First-principles data

## baddeleyite (ZrO2), Ba_Zr, charge -1, spin 1/2, about C1 symmetry, nucleus: Ba with 8 O at 2.39 to 3.28 Å, part of the defect, 4.45 Å from the atom with the most spin
HSE06 results
remark: this charge is never the stable one; the isotropic part lacks core polarization
principal ¹³⁷Ba hyperfine value (smallest in size): 60.0 MHz
principal ¹³⁷Ba hyperfine value (middle in size): 60.5 MHz
principal ¹³⁷Ba hyperfine value (largest in size): 143 MHz